monoclinic HfO2, substitutional carbon on the hafnium site, neutral charge state, relaxed off-site C, interstitial-vacancy-like configuration by DFT (r2SCAN) -> on-site force constant of C (softest direction) 23.5 eV/Å², on-site force constant of C (intermediate direction) 62.4 eV/Å², on-site force constant of C (stiffest direction) 78.0 eV/Å²
beta-Si3N4 in P63/m, C on N's site, 2c (on the threefold axis) N site, charge -1 by hybrid DFT (HSE06) -> on-site force constant of C (softest direction) 8.5 eV/Å², on-site force constant of C (intermediate direction) 47.0 eV/Å², on-site force constant of C (stiffest direction) 47.0 eV/Å²
wurtzite AlN in P63mc, interstitial C, charge +2 by DFT (r2SCAN) -> on-site force constant of C (softest direction) 3.7 eV/Å², on-site force constant of C (intermediate direction) 4.4 eV/Å², on-site force constant of C (stiffest direction) 120 eV/Å²